Calculated properties

GdNiZnGa3 (space group Cmcm) was studied in r2SCAN, where its formation energy equals -0.53 eV/atom. Rb₂PbBr₆ (space group Fm3̄m, #225) was studied in r²SCAN+rVV10, where its formation energy equals -1.25 eV/atom. Within r²SCAN+U, CsVO₂ (space group Pnma, #62) is found to have a formation energy of -2.13 eV/atom. Within PBE, Gd₂ScB₆ (space group P6/mmm, #191) is found to have a formation energy of -0.59 eV/atom.